First-principles data

- CoPtSe4 (No. 10), free-standing 2D crystal, 1 monolayer: r²SCAN+rVV10 mean distance to the closest neighbouring atom 2.393 Å, thickness excluding van der Waals radii 2.762 Å, unit-cell parameter a 3.480 Å, unit-cell parameter b 6.088 Å
- Ta5Rh4Pd (P4/mmm), (101) surface, 11.2 Å film: DFT-r2SCAN mean distance to the closest neighbouring atom 2.695 Å, separation of the film's two opposite outermost atomic planes 10.41 Å, minimum distance between any two atoms 2.618 Å
- V2Pt3(110) (No. 139), 5.7 Å thick film: DFT-r2SCAN mean distance to the closest neighbouring atom 2.579 Å, separation of the film's two opposite outermost atomic planes 3.899 Å, minimum distance between any two atoms 2.549 Å
- YPtPdIn, (110)-oriented film, t ≈ 12 Å, outermost In atoms replaced with Al: DFT-PBEsol mean distance to the closest neighbouring atom 2.732 Å, thickness excluding van der Waals radii 9.737 Å, minimum distance d_min from a substitution site to any atom in the rest of the slab 2.585 Å
- PbSnS2(010) (No. 12), 4.1 Å thick film: DFT-r2SCAN mean distance to the closest neighbouring atom 2.648 Å, separation of the film's two opposite outermost atomic planes 2.212 Å, minimum distance between any two atoms 2.601 Å
- MgAg3Zn3, (0001) film, about 9 Å thick (on the ordered crystal's own axes), with Hg for the outermost Ag: DFT-PBEsol mean distance to the closest neighbouring atom 2.735 Å, thickness excluding van der Waals radii 7.524 Å, minimum distance d_min from a substitution site to any atom in the rest of the slab 2.781 Å
- TiCuSn4(101) (No. 124), 4.2 Å thick film: DFT-PBEsol mean distance to the closest neighbouring atom 2.660 Å, separation of the film's two opposite outermost atomic planes 2.732 Å, minimum distance between any two atoms 2.548 Å
- InMnI3, (110)-oriented film, thickness ≈ 8 Å, indices referred to the ordered cell, Br substituted for the outermost I: DFT-PBEsol mean distance to the closest neighbouring atom 2.683 Å, thickness excluding van der Waals radii 6.693 Å, minimum distance d_min from a substitution site to any atom in the rest of the slab 2.372 Å
- HfFeGe (I4/mmm), (100) surface, 3.7 Å film: DFT-PBEsol mean distance to the closest neighbouring atom 2.486 Å, separation of the film's two opposite outermost atomic planes 2.466 Å, minimum distance between any two atoms 2.404 Å
- TiNb4Ge3(101) (No. 140), 9.0 Å thick film: DFT-r2SCAN mean distance to the closest neighbouring atom 2.628 Å, separation of the film's two opposite outermost atomic planes 7.449 Å, minimum distance between any two atoms 2.566 Å
- BaIrAs2, (001)-oriented film, thickness ≈ 11 Å, indices referred to the ordered cell, Ni substituted for the outermost Ir: DFT-PBEsol mean distance to the closest neighbouring atom 2.634 Å, thickness excluding van der Waals radii 9.133 Å, minimum distance d_min from a substitution site to any atom in the rest of the slab 2.326 Å
- NbMo2(001) (No. 139), 9.5 Å thick film: DFT-r2SCAN mean distance to the closest neighbouring atom 2.670 Å, separation of the film's two opposite outermost atomic planes 7.658 Å, minimum distance between any two atoms 2.654 Å